First-principles data

Q: What does r²SCAN+rVV10 give for Cu2Ga2TeS3 (C2, monoclinic)?
A: The mass per unit volume is 5.01 g cm⁻³, the energy relative to the most stable decomposition products is 40 meV atom⁻¹ and the cohesive energy of the solid is 3.83 eV/atom.

Task: estimate the r²SCAN+rVV10 result for CaCu2O2 (I41/amd, tetragonal).
Answer: mass per unit volume 5.15 g cm⁻³, energy relative to the most stable decomposition products 87 meV atom⁻¹ and cohesive energy of the solid 4.80 eV/atom

Q: What does r²SCAN+rVV10 give for Sc2SnN (P63/mmc)?
A: The mass per unit volume is 5.51 g cm⁻³, the cohesive energy of the solid is 5.64 eV/atom and the density of states at the Fermi level is 0.29 per eV per atom.

Q: What does r2SCAN meta-GGA give for monoclinic Nb6C5 (C2/m)?
A: The mass per unit volume is 7.62 g cm⁻³, the energy relative to the most stable decomposition products is -66 meV atom⁻¹, the cohesive energy of the solid is 7.66 eV/atom and the density of states at the Fermi level is 0.36 per eV per atom.

Task: estimate the r2SCAN meta-GGA result for ThRu2Si2 (I4/mmm, tetragonal).
Answer: mass per unit volume 9.44 g cm⁻³, cohesive energy of the solid 6.57 eV/atom and density of states at the Fermi level 0.45 per eV per atom

Q: What does r²SCAN+rVV10 give for NaSi2N3 (Cmc21)?
A: The mass per unit volume is 3.20 g cm⁻³, the energy relative to the most stable decomposition products is -137 meV atom⁻¹ and the cohesive energy of the solid is 5.47 eV/atom.

Task: estimate the r2SCAN meta-GGA result for AlSnO3 (P-31m, trigonal).
Answer: mass per unit volume 4.66 g cm⁻³, energy relative to the most stable decomposition products 122 meV atom⁻¹ and cohesive energy of the solid 5.45 eV/atom

Task: estimate the r²SCAN+rVV10 result for Ba3Ca2Si2N6 (C2/c, monoclinic).
Answer: mass per unit volume 4.75 g cm⁻³, energy relative to the most stable decomposition products -34 meV atom⁻¹ and cohesive energy of the solid 5.10 eV/atom

Q: What does r2SCAN meta-GGA give for Fe2VAl (Fm-3m)?
A: The mass per unit volume is 6.96 g cm⁻³, the energy relative to the most stable decomposition products is -43 meV atom⁻¹ and the cohesive energy of the solid is 4.66 eV/atom.

Q: What does r2SCAN meta-GGA give for dolomite-type SrSn(BO3)2 (R-3)?
A: The mass per unit volume is 4.51 g cm⁻³, the energy relative to the most stable decomposition products is -17 meV atom⁻¹ and the cohesive energy of the solid is 6.07 eV/atom.

Task: estimate the DFT (PBEsol) result for NdTiGe (P4/nmm, tetragonal).
Answer: mass per unit volume 6.77 g cm⁻³, energy relative to the most stable decomposition products 7 meV atom⁻¹ and density of states at the Fermi level 1.21 per eV per atom

Task: estimate the r2SCAN meta-GGA result for AgRh2S4 (Fd-3m, cubic).
Answer: mass per unit volume 5.72 g cm⁻³, energy relative to the most stable decomposition products 17 meV atom⁻¹, cohesive energy of the solid 4.15 eV/atom and density of states at the Fermi level 0.87 per eV per atom

Q: What does r²SCAN+U give for Ba2Ti5O9 (Pmm2, orthorhombic)?
A: The mass per unit volume is 5.49 g cm⁻³ and the energy relative to the most stable decomposition products is 40 meV atom⁻¹.

Task: estimate the r2SCAN meta-GGA result for Fe2Ni3 (P4/mmm).
Answer: mass per unit volume 8.67 g cm⁻³, energy relative to the most stable decomposition products 1 meV atom⁻¹, cohesive energy of the solid 4.77 eV/atom and density of states at the Fermi level 0.55 per eV per atom

Q: What does r2SCAN meta-GGA give for ScSe5 (P21/c, monoclinic)?
A: The mass per unit volume is 4.50 g cm⁻³, the energy relative to the most stable decomposition products is 123 meV atom⁻¹ and the cohesive energy of the solid is 3.48 eV/atom.

Task: estimate the r2SCAN meta-GGA result for Fe2NiB (Pnma, orthorhombic).
Answer: mass per unit volume 7.70 g cm⁻³, energy relative to the most stable decomposition products 72 meV atom⁻¹, cohesive energy of the solid 5.19 eV/atom and density of states at the Fermi level 0.50 per eV per atom